Q: What does TASK on r2SCAN geometries give for GaAlAs<sub>2</sub> in the P-4m2 structure with 6.25% substitution of Ga by Cd (6.8×10²⁰ cm⁻³) (neutral dopants arranged periodically in an ordered alloy, fixed undoped r2SCAN cell, without spin-orbit interaction) (remark: not checked against measurements)?
A: The height of the zone-center valley above the bottom of the conduction band in the pure host is 0.160 eV, the doping-induced shift of the Γ valley relative to the conduction band edge is 0.044 eV, the energy of the conduction valley at 0.94 along Γ→M above the CBM, undoped host is 0.352 eV and the doped-minus-undoped energy of the conduction valley at 0.94 of the way from Γ to M relative to the conduction band edge is 0.006 eV.